DFT results

Compound  Space group  Case  Method  Remark  Result
sublimation 1/2 Cu2(iPr-amd)2(s) → CuC8H17N2(g)  -  molecular crystal in the C2/c structure, primitive cell of 4 formula units  rev-vdW-DF2  this method missed its lab check on differences between like compounds; this functional's sublimation energies depend on the pseudopotentials  electronic energy change on sublimation (no vibrational terms) 285.5 kJ/mol; latent heat of sublimation at 298 K 277.7 kJ/mol
fluorinated alpha-Al2O3(0001), 15.3 F/nm²  -  reaction Al* + F* + CH3COOH(g) → Al(CH3COO)* + HF(g) at a top Al atom (originally bonded to 3 O and 3 F), periodic surface cell, 1.37 nm² in area  RPBE//r²SCAN+rVV10  not checked against measurements  reaction energy of the ligand's uptake 1.18 eV
amorphous Ta2O5 with 4.7 OH per nm²  -  tricarbonyl(trimethylenemethane)ruthenium adsorbed on a full inhibitor layer of acetylacetone (enol) (bound by Hacac + OH* → C5H7O2* + H2O; 3.1 per nm²), less one molecule per cell,, 1.27 nm² cell  r²SCAN+rVV10  one patch of a glass that a learned potential made; the slab has a lower form  shortest distance from the molecule's O to the surface's H 2.20 Å; precursor Ru height above the top non-hydrogen atom of the undisturbed layer -1.0 Å; net Bader charge of the adsorbed molecule -0.01 e
reaction H2* → 2 H* on Al/Ni-terminated NiAl(110) precovered with 7.5 Al(CH3) per nm²  -  slab area 0.94 × 10⁻¹⁴ cm² per cell  r²SCAN+rVV10//rev-vdW-DF2  not checked against measurements  energy change of the surface reaction, each species adsorbed on its own -0.34 eV
4H-SiC (P63mc) with In on 2.08% of the C sites (1.0×10²¹ cm⁻³)  -  periodic array of neutral dopants, site beside 4 Si (hexagonal), at the undoped r2SCAN lattice, site symmetry 3m, no spin-orbit coupling  TASK on r²SCAN geometries  not checked against measurements; another form is close in energy, and other methods may prefer it  computed mean energy of the majority-spin In p level in the gap (above the valence band edge) 1.41 eV; computed bottom of the majority-spin In p level in the gap (above the valence band edge) 1.25 eV; computed top of the majority-spin In p level in the gap (above the valence band edge) 1.54 eV; occupied fraction of the majority-spin In p-derived defect level in the energy gap 100 %; share on In of the majority-spin In p level in the gap 32 %
second transition state in the aqueous cleavage of the Si-O bond of Si(OH)3-OH by HF2⁻  -  1 further explicit water, etchant at 1 mol/L, associative path; at this point: Si-O breaks and H transfer  B3LYP-D4/C-PCM  -  silicon–oxygen separation along the bond to the leaving group 1.873 Å; absolute value of the imaginary frequency 109 cm⁻¹
dissociation of adsorbed CH3CCH into adsorbed CH3CC and H on Ru(10-15)  -  -  rev-vdW-DF2  not checked against measurements  energy change of the surface reaction, each species adsorbed on its own -0.54 eV
few-layer WSe2 (N = 3) in the AbA CaC AbA configuration  -  stacking listed bottom to top, anions in uppercase, under an out-of-plane electric field D/ε0, positive pointing up, fixed atomic positions, step = top minus bottom vacuum potential, excluding the drop of the applied field itself  rev-vdW-DF2  not checked against measurements  dipole potential step at E_ext = 2 V/nm 3402.0 mV
carbon  No. 227  Te_C, charge state +2  HSE06 (partly with r²SCAN force constants) + T-matrix  not checked against measurements; from a small supercell, whose images affect the defect strongly  resonant frequency of phonon–defect scattering 6.6 THz
freestanding (001)-oriented Hf0.5Zr0.5O2 thin film 6 cation layers thick, cut from the ferroelectric orthorhombic Pca2_1 phase  -  2 O removed per 26 Å² on each side and 2 F added for each one removed, polar axis along [001], Hf and Zr on alternating planes, faces identified by the as-cut polarization  LDA on r²SCAN+rVV10 geometries  not checked against measurements; the film left that phase as it relaxed, and what it became depends on the search  surface excess energy per unit area, averaged over the top and bottom surfaces and referenced to the crystal and free HF and H2O at 0 K -1.586 J/m^2; ΔE vs. bulk m-phase (P21/c) and free HF and H2O at 0 K -392.4 meV per cation; vacuum level offset ΔE_vac (positive polar face minus negative polar face) 0.00 eV
silicon  No. 227  Fe on Si's site at the 30° Shockley partial, Burgers vector 1/6⟨112⟩, line along ⟨110⟩, glide plane (111), core structure: glide set, with its core atoms paired along the line, one defect per 15.4 Å of line  HSE06 on r²SCAN geometries  not checked against measurements  most stable charge state at the dislocation core with the Fermi level at mid-gap -1 e; lowest-formation-energy charge state in the bulk crystal, EF at midgap -1 e; ε(0/-1) − E_VBM,bulk at the core 0.48 eV; (+1/0) transition level above the bulk valence band maximum for the defect in bulk material 0.11 eV; (0/-1) transition level above the bulk valence band maximum for the defect in bulk material 0.40 eV
zinc-blende InP  F-43m  Re on In's site  r²SCAN+rVV10  -  d_min(Re–P), q = +2 2.31 Å; distance of the Re atom from the lattice site, charge +2 0.03 Å; d_min(Re–P), q = +1 2.32 Å; distance of the Re atom from the lattice site, charge +1 0.03 Å; d_min(Re–P), q = 0 2.31 Å; distance of the Re atom from the lattice site, charge 0 0.02 Å